DFT results

| formula | space group | system | theory | remark | result | measured |
|---|---|---|---|---|---|---|
| hexagonal MgSc₄C₂S | P6̄m2 | - | DFT-r2SCAN | - | volume 17.6 Å3/atom | - |
| hexagonal SrAg₃AlGa | P6₃/mmc | - | DFT-PBEsol | - | volume 20.1 Å3/atom | - |
| hexagonal BaAgBi | P6₃/mmc | - | GAM | without LO-TO splitting | highest phonon wavenumber at q = 0 (without LO–TO splitting) 98 cm^-1 | - |
| rhombohedral Pb₇S₅SeTe | R3m | - | MACE-MPA-0 (machine-learned potential) | without LO-TO splitting | highest phonon wavenumber at q = 0 (without LO–TO splitting) 260 cm^-1 | - |
| orthorhombic RbZnAuS₂ | Cmme | - | DFT-HSE06 | - | mass per unit volume 5.268 g/cc; average nearest-neighbor distance ⟨dNN⟩ 2.568 Å; lattice constant a 6.168 Å; b 13.29 Å; c-axis length 6.338 Å; average of the 4 shortest interatomic distances from the Zn site 2.387 Å | - |
| hexagonal Ti₃AsN | P6₃/mmc | - | DFT-PBEsol | - | formation energy -1.03 eV atom⁻¹ | - |
| trigonal Ag₄CuIn | P3m1 | - | PBEsol+D3(BJ) | - | average DOS within approximately ±0.2 eV of the Fermi level 0.268 states/eV per atom | - |
| tetragonal Ta₈Si₃Ge | P422 | - | DFT-HSE06 | - | min. optical phonon freq. at Γ (imag. as negative) 97.93 cm^-1 | - |
| tetragonal ZnAl₂SnN₄ | I4̄ | fixed ZnGa₂SnN₄ cell | HISS | - | theoretical minimum vertical band gap 3.581 eV | - |
| monoclinic NbAg₂Au₂ | Cm | - | PET-OMat-S (machine-learned potential) | - | volume 17.8 Å3/atom | - |
| monoclinic Cd₃ZnO₄ | Pm | - | BLYP | - | formation energy -1.29 eV atom⁻¹ | - |
| D019 WCo3 | P63/mmc | - | r2SCAN+rVV10 | - | magnetization M 0.41 μB per atom | - |
| hexagonal CoAl₂ | P6̄2m | - | HISS | - | volume 12.5 Å3/atom | - |
| orthorhombic ZrTi₂N | Cmmm | - | DFT-r2SCAN | - | theoretical energy gap 0.00 eV | - |
| monoclinic Hf₂TiSe₄S₂ | C2/m | - | r2SCAN+D3(BJ) | - | volume 23.3 Å3/atom | - |
| orthorhombic Ta₃Rh₅ | Amm2 | - | DFT-PBEsol | - | intrinsic resistivity at 300 K 50.5 micro-ohm cm | - |
| BaSrZn | F-43m | - | DFT-HSE06 | - | average DOS within approximately ±0.2 eV of the Fermi level 1.303 states/eV per atom; mean Fermi velocity ⟨vF⟩ 3.025 10⁵ m/s | - |
| Ca2PdSi | Amm2 | - | DFT-r2SCAN | - | intrinsic resistivity at 300 K 46.4 micro-ohm cm | - |
| cubic perovskite strontium ferrate(IV) | Pm3̄m | under uniaxial strain of +4.5% in the [001] direction | r2SCAN+SOC | - | average DOS within approximately ±0.2 eV of the Fermi level 0.160 states/eV per atom; maximum site-projected spin moment 3.376 μB; maximum magnitude of the site-projected orbital moment 0.010 μB | unstrained SrFeO3 (cubic perovskite, Pm-3m): ordered moment = 2.7 μB (for Fe, spiral order, near-stoichiometric oxygen) |
| orthorhombic Ca₂Mn₄PbGe₃ | Amm2 | - | DFT-PBEsol | - | magnetization M 0.82 μB per atom | - |
| cubic Rh₂Sb | Fm3̄m | - | DFT-HSE06 | - | formation energy -0.58 eV atom⁻¹ | - |
| Mn3Ir | Pm-3m | - | DFT-r2SCAN | - | average DOS within approximately ±0.2 eV of the Fermi level 0.843 states/eV per atom; mean Fermi velocity ⟨vF⟩ 4.004 10⁵ m/s; DOS spin polarization near EF 28.41 %; maximum site-projected spin moment 2.997 μB | Mn3Ir (L12 (AuCu3 type), Pm-3m): ordered moment = 2.6 μB (for Mn) |
| rhombohedral LuFClI | R3m | - | PBEsol+D3(BJ) | - | conduction-band effective mass 0.63 m₀ | - |
| Li2HgGeS2Te2 | C2 | - | DFT-PBEsol | doubtful | ε(0) 12.8 | - |
| cubic SrCaAlGa | F4̄3m | - | HSEsol | without LO-TO splitting | highest phonon wavenumber at q = 0 (without LO–TO splitting) 194 cm^-1 | - |
| tetragonal HfIn₂ | P4/mmm | - | HSE03 | - | average DOS within approximately ±0.4 eV of the Fermi level 0.582 states/eV per atom | - |
| cubic K₃TlBr₄ | Pm3̄m | - | SCAN | doubtful: it includes the strain energy of another functional's geometry | ΔE_mix vs. Fm3̄m KBr and Fm3̄m TlBr -2.692 meV/atom | - |
| β-krypton difluoride | - | P = 2 GPa | r2SCAN+rVV10 | - | volumetric change -8.190 % | - |
| rhombohedral V₂Cu₂C | R3̄m | - | PET-OMat-S (machine-learned potential) | - | volume 11.8 Å3/atom | - |
| trigonal In₂Ga₂Sb₃As | P3m1 | biaxial ε∥ = +3%, (0001) plane | DFT-PBEsol | without LO-TO splitting | highest phonon wavenumber at q = 0 (without LO–TO splitting) 205 cm^-1 | - |
| cubic ZrRu₃C | Pm3̄m | - | DFT-HSE06 | - | min. optical phonon freq. at Γ (imag. as negative) 166.9 cm^-1 | - |
| monoclinic TaPt₅ | P2/m | - | MS0 | - | average DOS within approximately ±0.4 eV of the Fermi level 0.714 states/eV per atom | - |